Compound & Case & Method & Remark & Adsorption energy before reaction (negative if bound) [eV] & Reaction energy (from the separated reactants to the separated products) [eV] & Reaction energy (from the separated reactants to the adsorbed products, before desorption) [eV] & Desorption energy of the gaseous product [eV] \\
\hline
Si(100)-(2×1), with one NH2 and one H on each dimer, and every NH2 on the same side of the row & reaction N-H* + BCl3 → N-BCl2* + HCl (first ligand exchange), 1.18 nm² cell & rev-vdW-DF2//r2SCAN+rVV10 & not checked against measurements & -1.48 & -0.63 & -1.46 & 0.82 \\